DFT results

monolayer Ga2Se3 in the α-In2Se3 structure, biaxial strain of +4%, optimized from a polar starting geometry, lower metal four-coordinate and upper metal six-coordinate / PBEsol (remark: not checked against measurements) / lattice const. 3.922 Å / vertical centre-to-centre distance between the highest and lowest atoms 6.15 Å / height of the middle anion above the metals' mean 0.400 Å / 2D polarization Pz (+z upward, normal to the layers) -9.490 pC/m / electrostatic potential difference (top vacuum minus bottom vacuum) -1.072 V / mean in-plane 2D stress (positive if tensile) 4.16 N/m
R-type MoS2 homobilayer switching from AbA BcB to AbA CaC stacking by interlayer sliding, biaxial strain of -4%, stacking sequence read from the bottom up, capital letters denote anions / LDA (remark: not checked against measurements) / strained lattice constant a (fixed at the isolated layer's value at this strain) 2.996 Å / change in the electrostatic potential step (top vacuum minus bottom vacuum) 125.6 mV / 2D ferroelectric polarization (half the magnitude of the out-of-plane dipole change per area on switching) 0.556 pC/m / sliding energy barrier 15.80 meV per unit cell / sliding energy barrier per unit area 2.033 meV/Å^2 / ideal interlayer shear strength 603 MPa
WSe2 (4 layers, AbA BcB CaC BcB from bottom to top), registry given bottom first, anions in caps / rev-vdW-DF2 (remark: not checked against measurements) / lattice parameter fixed to that of the isolated monolayer 3.299 Å / per-interface interlayer cohesive energy 22.45 meV/Å^2 / electrostatic potential jump from the vacuum below to the vacuum above -53.6 mV / 2D polarization Pz (+z upward, normal to the layers) -0.475 pC/m
parallel bilayer BN on the sliding pathway with initial state Ab Bc and final state Ab Ca, biaxial strain of +1%, stacking sequence read from the bottom up, capital letters denote anions / rev-vdW-DF2 (remark: not checked against measurements) / strained lattice constant a (fixed at the isolated layer's value at this strain) 2.534 Å / change in the electrostatic potential step (top vacuum minus bottom vacuum) -280.3 mV / 2D ferroelectric polarization (half the magnitude of the out-of-plane dipole change per area on switching) 1.241 pC/m / monolayer 2D elastic constant C11 271.8 N/m / monolayer 2D elastic constant C12 52.4 N/m